Simulation summary

Crystal & Space group & Case & Functional & Remark & Result \\
\hline
SnAuAg & I4mm, #107 & (100) face, 5.5 Å film & PBEsol & - & mean distance to the closest neighbouring atom 2.820 Å; separation of the film's two opposite outermost atomic planes 3.592 Å; shortest interatomic distance d_min 2.754 Å \\
WSBr & F-43m, #216 & (001) face, 10.1 Å film & PBE & - & mean distance to the closest neighbouring atom 2.485 Å; separation of the film's two opposite outermost atomic planes 7.860 Å; shortest interatomic distance d_min 2.330 Å \\
PdRh & P4/mmm, #123 & (110) face, 11.5 Å film & PBEsol & - & mean distance to the closest neighbouring atom 2.660 Å; separation of the film's two opposite outermost atomic planes 9.623 Å; shortest interatomic distance d_min 2.618 Å \\
Ni2PdPtSi2 & P3m1, #156 & (11-20) face, 7.7 Å film & LDA & - & mean distance to the closest neighbouring atom 2.316 Å; separation of the film's two opposite outermost atomic planes 6.341 Å; shortest interatomic distance d_min 2.250 Å \\
ordered Ga0.5Al0.5Sb & Cm, #8 & (010) face, 8.4 Å film & PBE & - & mean distance to the closest neighbouring atom 2.759 Å; separation of the film's two opposite outermost atomic planes 6.300 Å; shortest interatomic distance d_min 2.687 Å \\
BeZnO2 & I-42d & (110) surface, 9.0 Å film & PBEsol & - & mean distance to the closest neighbouring atom 1.686 Å; separation of the film's two opposite outermost atomic planes 7.857 Å; shortest interatomic distance d_min 1.532 Å \\
CoCuSi2 & Pmn21 & (010) surface, 10.4 Å film & PBE & - & mean distance to the closest neighbouring atom 2.311 Å; separation of the film's two opposite outermost atomic planes 9.237 Å; shortest interatomic distance d_min 2.248 Å \\
CoMn & Pm-3m, #221 & (110) face, 7.9 Å film & PBEsol & - & mean distance to the closest neighbouring atom 2.366 Å; separation of the film's two opposite outermost atomic planes 6.033 Å; shortest interatomic distance d_min 2.307 Å \\
ordered Ga0.5Al0.5 & R-3m, #166 & (10-10) face, 10.1 Å film & PBE & - & mean distance to the closest neighbouring atom 2.769 Å; separation of the film's two opposite outermost atomic planes 9.165 Å; shortest interatomic distance d_min 2.715 Å \\
ordered Mg0.5Zn0.5O & P3m1, #156 & (11-20) face, 6.5 Å film & PBEsol & - & mean distance to the closest neighbouring atom 1.909 Å; separation of the film's two opposite outermost atomic planes 4.999 Å; shortest interatomic distance d_min 1.870 Å \\
alpha-germanium(II) telluride & - & (11-20) face, 6.3 Å film & PBE & - & mean distance to the closest neighbouring atom 2.693 Å; separation of the film's two opposite outermost atomic planes 4.077 Å; shortest interatomic distance d_min 2.573 Å \\
In & I4/mmm & (101) surface, 10.8 Å film & PBEsol & - & mean distance to the closest neighbouring atom 3.211 Å; separation of the film's two opposite outermost atomic planes 7.817 Å \\
VHfS4 & P2/m, #10 & two-dimensional crystal, 4 layers & PBE+D3(BJ) & - & mean distance to the closest neighbouring atom 2.409 Å; z_max − z_min of the atomic positions 19.80 Å; average interlayer spacing 5.606 Å \\
trigonal Te & P3121 & (0001) surface, 6.0 Å film & PBEsol & - & mean distance to the closest neighbouring atom 3.030 Å; separation of the film's two opposite outermost atomic planes 3.472 Å; shortest interatomic distance d_min 3.030 Å \\
Al2Ga3NP4 & R3m, #160 & (11-20) face, 3.7 Å film & PBEsol & - & mean distance to the closest neighbouring atom 2.152 Å; separation of the film's two opposite outermost atomic planes 2.568 Å; shortest interatomic distance d_min 1.811 Å \\
SnFe3 & P63/mmc, #194 & (0001) face, 6.4 Å film & PBEsol & - & mean distance to the closest neighbouring atom 2.493 Å; separation of the film's two opposite outermost atomic planes 4.825 Å; shortest interatomic distance d_min 2.399 Å \\
CuAgAs2S2 & Pmn21, #31 & (100) face, 5.8 Å film & PBE & - & mean distance to the closest neighbouring atom 2.271 Å; separation of the film's two opposite outermost atomic planes 4.344 Å; shortest interatomic distance d_min 2.187 Å \\
Li2CuO2 (dilithium cuprate) & Immm, #71 & (010) face, 3.7 Å film & PBEsol & - & mean distance to the closest neighbouring atom 1.883 Å; separation of the film's two opposite outermost atomic planes 1.847 Å; shortest interatomic distance d_min 1.868 Å \\
moganite (silicon(IV) oxide) & - & (001) face, 3.4 Å film & PBEsol & - & mean distance to the closest neighbouring atom 1.677 Å; separation of the film's two opposite outermost atomic planes 1.965 Å; shortest interatomic distance d_min 1.653 Å \\
LaSO & Cmce, #64 & (110) face, 10.7 Å film & r2SCAN & - & mean distance to the closest neighbouring atom 2.217 Å; separation of the film's two opposite outermost atomic planes 9.960 Å; shortest interatomic distance d_min 2.090 Å \\
YB12 (yttrium dodecaboride) & Fm-3m, #225 & (001) face, 11.2 Å film & PBE & - & mean distance to the closest neighbouring atom 1.766 Å; separation of the film's two opposite outermost atomic planes 9.755 Å; shortest interatomic distance d_min 1.653 Å \\
MgZn3S4 & Pmn21 & (100) surface, 3.8 Å film & PBEsol & - & mean distance to the closest neighbouring atom 2.256 Å; separation of the film's two opposite outermost atomic planes 2.837 Å; shortest interatomic distance d_min 2.230 Å \\
half-Heusler SnAuSc & F-43m, #216 & (110) face, 20.7 Å film & r2SCAN & - & mean distance to the closest neighbouring atom 2.773 Å; separation of the film's two opposite outermost atomic planes 18.78 Å; shortest interatomic distance d_min 2.658 Å \\
ordered Zr0.25Ti0.75 & P63/mmc, #194 & (0001) face, 4.7 Å film & PBEsol & - & mean distance to the closest neighbouring atom 2.664 Å; separation of the film's two opposite outermost atomic planes 3.030 Å; shortest interatomic distance d_min 2.583 Å \\
Hg (quicksilver) & P63/mmc, #194 & (11-20) face, 11.4 Å film & PBEsol & doubtful & mean distance to the closest neighbouring atom 3.122 Å \\
monoclinic hafnium(IV) oxide & P21/c, #14 & (001) face, 13.1 Å film & r2SCAN & - & mean distance to the closest neighbouring atom 2.021 Å; separation of the film's two opposite outermost atomic planes 12.60 Å; shortest interatomic distance d_min 1.952 Å \\
ordered Hg0.5Zn0.5S & P3m1, #156 & (11-20) face, 7.9 Å film & PBEsol & - & mean distance to the closest neighbouring atom 2.330 Å; separation of the film's two opposite outermost atomic planes 6.599 Å; shortest interatomic distance d_min 2.248 Å \\
hexagonal GaTe & P63/mmc & sheet, 4 layers & PBE+D3(BJ) & - & mean distance to the closest neighbouring atom 2.564 Å; z_max − z_min of the atomic positions 30.10 Å; average interlayer spacing 8.359 Å \\
RhCo & P-6m2 & (11-20) surface, 7.9 Å film & PBEsol & - & mean distance to the closest neighbouring atom 2.452 Å; separation of the film's two opposite outermost atomic planes 6.551 Å; shortest interatomic distance d_min 2.385 Å \\
GaMo4S8 & F-43m, #216 & (001) face, 4.9 Å film & PBE & - & mean distance to the closest neighbouring atom 2.325 Å; separation of the film's two opposite outermost atomic planes 2.855 Å; shortest interatomic distance d_min 2.316 Å \\
B2 MgAu & Pm-3m & (110) surface, 4.6 Å film & PBEsol & - & mean distance to the closest neighbouring atom 2.789 Å; separation of the film's two opposite outermost atomic planes 2.481 Å; shortest interatomic distance d_min 2.789 Å \\
RuRe & P-3m1, #164 & (10-10) face, 7.1 Å film & PBE & - & mean distance to the closest neighbouring atom 2.639 Å; separation of the film's two opposite outermost atomic planes 5.346 Å; shortest interatomic distance d_min 2.630 Å \\